First-principles data

At the HSE level, substitutional Pb on the As site (Pb_As) (site 1 of 2) in triclinic ordered RbAsS0.5Se1.5 (space group P1, No. 1) (1 in 8) shows a computed widest gap near the Fermi level of 1.367 eV, a computed gap between filled and empty levels of 1.000 eV, a net spin moment of the cell of 1 μB and a largest spin moment on one atom of 0.196 μB. According to GGA-PBEsol, HfGeO4 (space group Cmmm) has a computed widest gap near the Fermi level of 1.584 eV and a computed gap between filled and empty levels of 1.584 eV.